First-principles data

## La2SeF2Cl2 (space group R-3m), 2D form, 2L
r2SCAN+D3(BJ) results
hole mass (harmonic mean over directions): 0.653 m_e

## CoRhAs2P2 (space group Pc)
DFT (PBEsol) results
hole mass (harmonic mean over directions): 0.293 m_e
median energy of the optical transitions: 2.635 eV
energy of mixing from RhAsP and CoAsP in the P21/c structure: 22.47 meV/atom

## B3N2P (space group I-4m2)
HISS results
remark: doubtful
hole mass (harmonic mean over directions): 0.297 m_e

## Zn4TeSe3 (space group R-3m)
r2SCAN+D3(BJ) results
hole mass (harmonic mean over directions): 0.391 m_e
energy of mixing from ZnTe and ZnSe in the R-3m structure: 7.125 meV/atom

## SnPt2S6 (space group C2/m)
r2SCAN+D3(BJ) results
hole mass (harmonic mean over directions): 1.160 m_e

## PbTiO3 (space group P21/m)
r2SCAN+D3(BJ) results
remark: doubtful
hole mass (harmonic mean over directions): 1.188 m_e

## Al3Ga3N5P (space group P1)
TASK results
hole mass (harmonic mean over directions): 0.918 m_e
median energy of the optical transitions: 8.275 eV

## K2Rb2CdP2 (space group R3m)
SCAN+rVV10 results
remark: doubtful
hole mass (harmonic mean over directions): 2.496 m_e

## AlInGa6Te6Se2 (space group Cm)
PBEsol+D3 results
hole mass (harmonic mean over directions): 0.155 m_e

## Sn2PtS4Se2 (space group Cm)
rev-vdW-DF2 results
remark: doubtful
hole mass (harmonic mean over directions): 0.584 m_e

## AlYO3 (space group C2/m)
r2SCAN meta-GGA results
hole mass (harmonic mean over directions): 3.039 m_e

## Cs4SeSO6 (space group P3m1)
DFT (PBEsol) results
remark: doubtful
hole mass (harmonic mean over directions): 3.302 m_e